Within DD-PBE0 on HSE06 geometries, a gallium–magnesium defect pair (Ga$_{\mathrm{Si}}$–Mg$_{\mathrm{Si}}$) in 4H-carborundum (4H polytype, charge 0, spin 3/2, on the hexagonal site of Si and the quasi-cubic site of Si, about Cs symmetry, nucleus: C with 2 Si at 1.82 Å, 1 Ga at 1.99 Å and 1 Mg at 2.08 Å, with the most spin) is found to have an isotropic ¹³C hyperfine coupling constant of 12.0 MHz, a dipolar ¹³C hyperfine coupling constant T (A∥ = a$_{iso}$ + 2T) of 15.2 MHz and a spin density integrated over the atom's Voronoi cell of 0.524 electrons.
A beryllium–silicon defect pair (Be$_{\mathrm{C}}$–Si$_{\mathrm{C}}$) in cubic diamond (carbon) (charge -1, spin 1/2, about C3v symmetry, nucleus: C with 3 C at 1.52 Å and 1 Si at 1.75 Å, 1.75 Å from the atom with the most spin, mean of 3 alike) was studied in DD-PBE0 on HSE06 geometries, where its isotropic ¹³C hyperfine coupling constant equals 9.39 MHz, its dipolar ¹³C hyperfine coupling constant T (A∥ = a$_{iso}$ + 2T) equals 2.23 MHz and its spin density integrated over the atom's Voronoi cell equals 0.018 electrons.